DFT results

- CaFe2Si2 (I4/mmm): DFT (r2SCAN) ΔEf -0.35 eV atom⁻¹
- SmInS3 (Pnma): hybrid DFT (HSE06) ΔEf -1.43 eV atom⁻¹
- TlTaO3 (C2/m): hybrid DFT (HSE06) ΔEf -2.32 eV atom⁻¹
- Y31NbAg32 (Im-3m): DFT (r2SCAN) ΔEf -0.29 eV atom⁻¹